Computed values

- Cu3SbS4 [Pmn21], Na substituting for Sb, 1 in 4: HSE06 (remark: doubtful: it includes the strain energy of another functional's geometry) substitution energy 2.15 eV
- MgIn$_{9}$Ga$_{2}$ [P4/mmm, no. 123], zinc incorporated on the gallium sublattice ($\mathrm{Zn_{Ga}}$), on 1 of 4 sublattice sites: r2SCAN+D3(BJ) substitution energy 0.20 eV
- Ba$_{2}$Se$_{3}$S [P1, no. 1], bismuth incorporated on the selenium sublattice ($\mathrm{Bi_{Se}}$) (site 2 of 3), on 1 of 18 sublattice sites: WC (remark: doubtful: it includes the strain energy of another functional's geometry) substitution energy 1.03 eV
- rock-salt scandium monoselenide, cobalt incorporated on the scandium sublattice ($\mathrm{Co_{Sc}}$), on 1 of 16 sublattice sites: HSE06 (remark: doubtful) substitution energy 1.47 eV